First-principles data

- adsorbate-free Pt(111) surface, ordered monolayer of the thiol C11H25NS (R-SH → RS* + ½ H2, R = 11-aminoundecyl), 3.75 molecules per nm², 1 per cell: rev-vdW-DF2 (remark: not checked against measurements) ΔE_rxn per molecule (vs uncoated surface + gas, negative if favourable) -2.58 eV, area-normalised energy of reaction between the uncoated substrate and the vapour (negative when exothermic) -9.7 eV/nm², work function of the surface without the monolayer 5.97 eV
- Zn2SnO4 (P4122) with 12.5% Mo substitution for Sn (1.5×10²¹ cm⁻³), periodic array of neutral dopants, at the undoped r2SCAN lattice, no spin-orbit coupling: TASK on r²SCAN geometries (remark: not checked against measurements) mean energy of the minority-spin Mo d level in the conduction band relative to the VBM 4.57 eV, minimum energy of the minority-spin Mo d band within the conduction band, measured from the valence-band edge 4.15 eV, highest energy of the minority-spin Mo d-like states in the conduction band above the top of the valence band 5.01 eV, minority-spin Mo d-level occupancy in the CB 0.0 %, minority-spin Mo d conduction-band level weight on Mo 72 %